Calculated properties

At the r²SCAN level, HfSc₃ (space group #187) shows a density of states within about 0.2 eV of the Fermi level of 1.732 states/eV per atom and a mean Fermi velocity of 2.077 10⁵ m/s.
At the PBEsol level, α-titanium shows a density of states within about 0.2 eV of the Fermi level of 1.051 states/eV per atom.
According to PBE, C₂HfSiV₂ (space group #156) has a density of states within about 0.2 eV of the Fermi level of 0.611 states/eV per atom.
At the LAK level, FeCoPdRh (space group Pmmm) shows a density of states within about 0.2 eV of the Fermi level of 0.552 states/eV per atom, a mean Fermi velocity of 5.095 10⁵ m/s, a spin polarisation near the Fermi level of -46.52 % and a largest spin moment on one atom of 3.295 μB.
At the PBE+D3(BJ) level, AgIn₂Sn₂ (space group #107) (-2.25% biaxial strain in the (001) plane) shows a density of states within about 0.2 eV of the Fermi level of 0.459 states/eV per atom, an energy relative to the unstrained cell of 2.908 meV/atom and a mean in-plane stress, positive in tension of -0.436 GPa.
According to LDA, CuBi (space group P63/mmc) has a density of states within about 0.2 eV of the Fermi level of 0.389 states/eV per atom and a mean Fermi velocity of 9.065 10⁵ m/s.
According to PBEsol, Al₅Ni (space group #38) has a density of states within about 0.2 eV of the Fermi level of 0.438 states/eV per atom.
According to LDA, AlBNSb (space group #25) (at 4.5 GPa) (remark: doubtful: the cells may differ in a second way, such as a distortion that only some of them made, so their differences needn't come from the stated change) has a density of states within about 0.2 eV of the Fermi level of 0.270 states/eV per atom.
According to LDA, 2H-NbSe2 (space group P63/mmc) has a density of states within about 0.2 eV of the Fermi level of 0.905 states/eV per atom.
At the LAK level, AlCuNb₂ (space group #47) (+1% biaxial strain in the (001) plane) shows a density of states within about 0.2 eV of the Fermi level of 0.553 states/eV per atom and a mean Fermi velocity of 4.114 10⁵ m/s.
According to r²SCAN, Cu₂Sc (space group #139) has a density of states within about 0.2 eV of the Fermi level of 0.362 states/eV per atom and a mean Fermi velocity of 5.401 10⁵ m/s.
At the PBEsol level, hcp metallic silver (space group #194) (-1% uniaxial strain along [0001]) shows a density of states within about 0.2 eV of the Fermi level of 0.296 states/eV per atom.
According to r²SCAN, NbO₆PbTi₂ (space group #155) has a density of states within about 0.2 eV of the Fermi level of 0.299 states/eV per atom, a spin polarisation near the Fermi level of 67.68 % and a largest spin moment on one atom of 0.518 μB.
According to r2SCAN+D3(BJ), MgPb (space group #123) (+3.6% biaxial strain in the (001) plane) (remark: doubtful: it relaxed to a cell whose proportions differ from the given one's by over 8%) has a density of states within about 0.2 eV of the Fermi level of 0.393 states/eV per atom, a mean Fermi velocity of 13.41 10⁵ m/s, an energy relative to the unstrained cell of 15.31 meV/atom and a mean in-plane stress, positive in tension of 1.651 GPa.
At the r2SCAN+rVV10 level, ordered RuCl₁.₅Br₁.₅ (space group #38) (+1% uniaxial strain along [100]) shows a density of states within about 0.2 eV of the Fermi level of 0.712 states/eV per atom.
According to r²SCAN, tungsten diarsenide (space group #12) (-1.5% uniaxial strain along [100]) has a density of states within about 0.2 eV of the Fermi level of 0.350 states/eV per atom.